[r2SCAN+rVV10] Ge-substituted Pca2₁ ZrO2, 6.25% of cation sites, (001) film, -2% epitaxial strain, one Zr30Ge2O64 SQS supercell: mean Ge charge state from Bader partitioning, positive for electron loss = 2.53 e, mean Zr charge state from Bader partitioning, positive for electron loss = 2.69 e, mean O charge state from Bader partitioning, positive for electron loss = -1.34 e
[r2SCAN+rVV10] Hf0.5Zr0.5O2 with the monoclinic P21/c structure and 6.25% cationic substitution by Ge, epitaxially strained to the (001) plane of the polar phase at -2% biaxial strain, in its own lowest-energy orientation, single Hf15Zr15Ge2O64 SQS: mean Ge charge state from Bader partitioning, positive for electron loss = 2.53 e, mean Hf charge state from Bader partitioning, positive for electron loss = 2.71 e, mean Zr charge state from Bader partitioning, positive for electron loss = 2.68 e, mean O charge state from Bader partitioning, positive for electron loss = -1.34 e